Calculated properties

According to ωB97M-V//ωB97X-D3(BJ), gaseous OsMe (name: methylosmium) has a weight of Os-centered 6s orbitals in the vertical-ionization hole orbital of 63 %, a weight of Os-centered 5d orbitals in the vertical-ionization hole orbital of 33 % and an RMS radius of the vertically ionized orbital of 1.6 Å.